Computed values

- amorphous InGaZnO4 with a low mass density of 5.53 g cm⁻³, undefected: LAK on r2SCAN geometries (remark: such values missed their lab check; a learned potential made the glass) average magnitude of the ¹⁷O quadrupole coupling constant C_Q (mean of 8 melt-quenched structures) 3.60 MHz, minimum over 8 quenched structures of the average absolute quadrupolar coupling C_Q for ¹⁷O 3.46 MHz, mean ¹⁷O QCC magnitude (C_Q, highest of 8 quenched configurations) 3.72 MHz, scatter (1σ) of the mean size of the quadrupole coupling C_Q of ¹⁷O (over 8 quenched samples) 0.11 MHz, mean size of the quadrupole coupling C_Q of ⁶⁷Zn (mean over 8 quenched samples) 24.0 MHz, mean size of the quadrupole coupling C_Q of ⁶⁷Zn (lowest of 8 quenched samples) 21.7 MHz